Compound	Space group	Case	Functional	Remark	Result
TiRhSi	-	(100) thin film, ~12 Å thick	DFT-PBEsol	-	electron work function 3.50 eV
BaLa2Pt	R-3m	(11-20)-oriented surface, slab thickness = 4.2 Å	DFT-r2SCAN	-	electron work function 2.57 eV
CsCl-type VRu	-	Lu on the vanadium site, 6.25% Lu substitution	DFT-PBEsol	-	near-Fermi-level density of states (DOS, window half-width ≈ 0.4 eV) 1.405 states/eV per atom
PdTl2Br2Cl4	I4/mmm	(100) surface, 6.9 Å film	SG4	doubtful: it includes the strain energy of another functional's geometry	specific surface energy 0.05 J/m2
PtAg3	I4/mmm	-	DFT-PBEsol	-	near-Fermi-level density of states (DOS, window half-width ≈ 0.2 eV) 0.300 states/eV per atom; mean carrier speed at the Fermi energy 8.963 10⁵ m/s; VRH shear modulus G 43.57 GPa; polycrystalline Young's modulus (Hill) 119.4 GPa; elastic stiffness coefficient c11 188.7 GPa; elastic stiffness coefficient c12 130.2 GPa
BaAl2Si2	I4/mmm	(101)-oriented surface, slab thickness = 16.0 Å	DFT-PBEsol	-	specific surface energy 0.81 J/m2
Ba2MgAu	R3m	(11-20)-oriented surface, slab thickness = 9.5 Å	DFT-PBEsol	-	specific surface energy 0.47 J/m2
BaAgBi	P-6m2	(11-20)-oriented surface, slab thickness = 4.9 Å	vdW-DF2	-	electron affinity χ 3.41 eV
MnNi2Al3	-	(110) thin film, ~8 Å thick, outermost Al replaced by Zn	DFT-r2SCAN	-	computed bandgap energy 0.00 eV
ordered V3As0.75P0.25	Fm-3	-	DFT-r2SCAN	-	formation energy per atom -0.57 eV/atom
Zn2SiO4	I-42d	W on the Si site, 1/4 substitution	mTASK	-	total spin moment m_s of the cell 2 Bohr magnetons; maximum local spin moment 1.511 Bohr magnetons
Y8PSe4S3	R-3m	neutral P-on-Se antisite (site 1 of 2), 32-atom cell	DFT-r2SCAN	-	average outward breathing displacement of the defect's nearest neighbours -0.116 angstrom; maximum atomic displacement in the host lattice 0.117 angstrom
Ga7P6Sb	R3m	neutral P vacancy (site 4 of 6), 42-atom cell	DFT-HSE06	-	computed highest occupied to lowest unoccupied eigenvalue gap 0.000 eV
Ni4AuS8	F-43m	neutral Au on the Ni site, supercell size: 26 atoms, reference: pure elements	DFT-r2SCAN	-	E_form 1.99 eV
2H-ScCuO2	P63/mmc	Au substituting for Sc, 1 in 8	DFT-HSE06	-	a 3.232 angstrom; c-axis length 11.43 angstrom; ⟨d_NN⟩ (dopant site, 6-fold coordination) 2.219 angstrom; change in average atomic volume 1.051 %
V2MoB6	P6/mmm	-	DFT-HSE06	-	near-Fermi-level density of states (DOS, window half-width ≈ 0.4 eV) 0.284 states/eV per atom
Sn3PbO8	Pm	-	PBEsol+D3	doubtful: it includes the strain energy of another functional's geometry	excess enthalpy over a mechanical mixture of Pnma PbO2 and Pnma SnO2 10.40 meV atom⁻¹
Cs4RbCuSb2	R-3m	-	PBEsol+D3	doubtful: it includes the strain energy of another functional's geometry	formation energy per atom -0.44 eV/atom
ordered Ga0.4Al0.6N	R3m	neutral N-site vacancy (site 1 of 5), simulation box of 40 atoms	DD-RSH-CAM	-	computed highest occupied to lowest unoccupied eigenvalue gap 0.000 eV
Co2Pt3	I4/mmm	-	mBEEF	-	near-Fermi-level density of states (DOS, window half-width ≈ 0.2 eV) 0.742 states/eV per atom; spin polarisation near the Fermi level -54.17 %; maximum local spin moment 2.176 Bohr magnetons
Pd5SnTe2	Fmmm	-	r2SCAN+D3(BJ)	-	a 5.674 angstrom; unit cell dimension b 5.675 angstrom; c-axis length 19.56 angstrom; D_calc 9.553 g cm⁻³; mean nearest-neighbour (NN) spacing 2.685 angstrom; mean nearest-neighbour (NN) distance of tellurium for a coordination number of 4 2.641 angstrom
Ti6Rh7Al16	Fm-3m	Nb on the Ti site, 1/6 substitution	DFT-r2SCAN	-	substitution energy -0.08 eV
eldfellite (NaFeS2O8)	-	Co on the Fe site, 1/4 substitution	r2SCAN+rVV10	not the ground state; doubtful: it includes the strain energy of another functional's geometry	substitution energy 1.48 eV
FrNa2Cu3P2	R-3m	neutral P-site vacancy, simulation box of 32 atoms	HLE16	-	computed width of the largest electronic gap close to E_F 1.526 eV; computed highest occupied to lowest unoccupied eigenvalue gap 0.000 eV